Calculated properties

- cubic MgSc₃S (magnesium scandium sulfide) (space group Pm-3m, no. 221), substitutional Mn on the Mg site (Mn_{Mg}), site fraction 1/8: optB88-vdW (remark: doubtful: it includes the strain energy of another functional's geometry) energy of substitution 1.3 eV
- tetragonal Co₂WSi₂ (cobalt tungsten silicide) (space group I4/mmm, no. 139), substitutional Ti on the W site (Ti_{W}), site fraction 1/5: GGA-PBEsol energy of substitution -2.5 eV
- trigonal HfZr₄MoN₆ (hafnium zirconium molybdenum nitride) (space group P3m1, no. 156), substitutional O on the N site (O_{N}) (site 4 of 6), site fraction 1/24: vdW-DF2 (remark: doubtful: it includes the strain energy of another functional's geometry) energy of substitution -2.1 eV
- trigonal Ga₄In₂P₅As (space group P3m1, no. 156), substitutional Si on the Ga site (Si_{Ga}) (site 2 of 4), site fraction 1/16: vdW-DF3-opt1 (remark: doubtful: it includes the strain energy of another functional's geometry) energy of substitution 1.2 eV
- trigonal Cd₂MgSSe₂ (space group P3m1, no. 156), substitutional Bi on the Se site (Bi_{Se}) (next to 3 Cd and 3 Mg), site fraction 1/18: LDA (remark: doubtful: it includes the strain energy of another functional's geometry) energy of substitution 3.0 eV
- WMo2S3Se3 (space group P3m1), Ta substituting for Mo (next to 3 S and 3 Se), 1 in 8: HSE06+D3(BJ) energy of substitution -0.6 eV
- orthorhombic SrCaGaSi (strontium calcium gallium silicide) (space group Amm2, no. 38), substitutional W on the Ca site (W_{Ca}), site fraction 1/7: r2SCAN+SOC (remark: doubtful: it includes the strain energy of another functional's geometry) energy of substitution 4.3 eV
- tetragonal intermetallic Ca₂AgAl₇ (space group P4mm, no. 99), substitutional Mg on the Ag site (Mg_{Ag}), site fraction 1/4: r2SCAN+SOC (remark: doubtful) energy of substitution 1.0 eV
- cubic Y₂Sc₆O (yttrium scandium oxide) (space group Fm-3m, no. 225), substitutional Hf on the Y site (Hf_{Y}), site fraction 1/8: GGA-PBEsol energy of substitution -0.1 eV
- hexagonal MoN (molybdenum nitride) (space group P6₃/mmc, no. 194), substitutional Ta on the Mo site (Ta_{Mo}) (site 2 of 2), site fraction 1/16: HSE energy of substitution -2.1 eV
- orthorhombic InTeS (space group Cmcm, no. 63), substitutional Sb on the Te site (Sb_{Te}), site fraction 1/12: GGA-PBEsol energy of substitution 0.3 eV
- tetragonal CaNiN (calcium nickel nitride) (space group P4₂/mmc, no. 131), substitutional Mg on the Ni site (Mg_{Ni}), site fraction 1/8: HSE (remark: doubtful: it includes the strain energy of another functional's geometry) energy of substitution -2.3 eV
- tetragonal intermetallic FePt₂Ni (space group P4/mmm, no. 123), substitutional W on the Ni site (W_{Ni}), site fraction 1/8: SOGGA (remark: doubtful: it includes the strain energy of another functional's geometry) energy of substitution -0.1 eV
- rhombohedral InGaZnO₄ (indium gallium zinc oxide) (space group R3m, no. 160), substitutional Nb on the In site (Nb_{In}), site fraction 1/4: LDA (remark: doubtful: it includes the strain energy of another functional's geometry) energy of substitution -0.5 eV
- orthorhombic CoNiSi (cobalt nickel silicide) (space group Pnma, no. 62), substitutional Mo on the Co site (Mo_{Co}), site fraction 1/8: PET-OMat-S (machine-learned potential) energy of substitution 1.0 eV
- Cs2SrCdAs2 (space group P-4m2), Ge substituting for As, 1 in 16: HSE energy of substitution 1.9 eV
- alpha-AgGaO2 (space group R-3m), Te substituting for Ga, 1 in 13: OFR2 (remark: doubtful: it includes the strain energy of another functional's geometry) energy of substitution 4.9 eV
- orthorhombic ScBiO₄ (scandium bismuth oxide) (space group Cmmm, no. 65), substitutional Y on the Sc site (Y_{Sc}), site fraction 1/4: r²SCAN energy of substitution 0.1 eV
- monoclinic InSn₂SbTe₅ (space group P2₁, no. 4), substitutional Cd on the Sb site (Cd_{Sb}), site fraction 1/4: r2SCAN+rVV10 energy of substitution -0.1 eV
- monoclinic Sn₂Ge₅Se₂Te₅ (space group Cm, no. 8), substitutional Sb on the Se site (Sb_{Se}) (next to 6 Ge), site fraction 1/6: PET-OMat-S (machine-learned potential) energy of substitution 0.8 eV
- MgCrGaS4 (space group Imma), Sb substituting for S (next to 1 Cr, 2 Ga and 1 Mg), 1 in 16: GGA-PBEsol (remark: doubtful) energy of substitution 2.8 eV
- monoclinic Al₄GaP₂As₃ (space group Cm, no. 8), substitutional Zn on the Al site (Zn_{Al}) (site 3 of 4), site fraction 1/12: r2SCAN+D3(BJ)-ATM energy of substitution 1.5 eV
- As2Se3 (space group C2/m), W substituting for As (3-fold site), 1 in 12: r2SCAN+rVV10 energy of substitution 1.2 eV
- Ga6Al2N3As5 (space group P1), C substituting for N (site 2 of 3), 1 in 6: TM (remark: doubtful: it includes the strain energy of another functional's geometry) energy of substitution 1.8 eV